DFT results

According to r2SCAN+D3(BJ), Nb substituting for Ge in ilmenite-type ZnGeO3 (R-3) (7.14% Nb) has a net spin moment of the cell of 0.926 μB and a largest spin moment on one atom of 0.487 μB.
According to r2SCAN+rVV10, Ni-site Al (AlNi) in tetragonal barium titanium nickel phosphide (BaTiNiP$_2$) (I$\bar{4}$m2, #119) (substitution level 1/5) (remark: doubtful: the moment doesn't fit the electron count, so bands are partly filled on this k-mesh) has a net spin moment of the cell of 1.165 μB and a largest spin moment on one atom of 0.166 μB.
At the r2SCAN level, Mo substituting for Mg (site 2 of 3) in wadsleyite (Mg2SiO4) (Imma) (1 in 16) shows a net spin moment of the cell of 2 μB.
According to SCAN, the neutral O vacancy (VO) in triclinic MnAc$_2$O$_2$Se$_2$ (P$\bar{1}$, #2) (28 atoms/cell) has a net spin moment of the cell of 0.000 μB and a largest spin moment on one atom of 4.496 μB.
According to r2SCAN, Cl substituting for Se in BeZn3Se4 (P-43m) (1 in 16) has a net spin moment of the cell of 0.926 μB and a largest spin moment on one atom of 0.058 μB.
According to HSE06, In-site Si (SiIn) in Ni3Sn-type InNi$_3$ (substitution level 1/6) (remark: doubtful) has a net spin moment of the cell of 9.581 μB.
At the PBEsol level, Cr substituting for V in CaV2O6 (C2/m) (8.33% Cr) shows a net spin moment of the cell of 1 μB and a largest spin moment on one atom of 0.737 μB.
According to PBEsol, Nb-site In (InNb) in palmierite-type Nb$_2$Ba$_3$O$_8$ (substitution level 1/4) has a net spin moment of the cell of 2 μB and a largest spin moment on one atom of 0.497 μB.
According to LDA, the neutral Ge vacancy (VGe) (site 3 of 9) in trigonal ordered Sn$_{0.4375}$Ge$_{0.5625}$ (P3m1, #156) (48 atoms/cell) (remark: doubtful) has a net spin moment of the cell of 0.000 μB.
According to rVV10, the neutral Mo self-interstitial (Mo$_{\mathrm{i}}$) in orthorhombic molybdenum triiodide (Pmmn, #59) (32 atoms/cell) has a net spin moment of the cell of 0.000 μB and a largest spin moment on one atom of 1.899 μB.
At the MS2 level, a neutral Ac vacancy in MgAc2O4 (I4/mmm) (35-atom cell) shows a net spin moment of the cell of 2.986 μB and a largest spin moment on one atom of 0.298 μB.
According to vdW-DF-cx, the neutral K vacancy (VK) (12-fold site) in gamma-potassium carbonate (24 atoms/cell) has a net spin moment of the cell of 1 μB and a largest spin moment on one atom of 0.105 μB.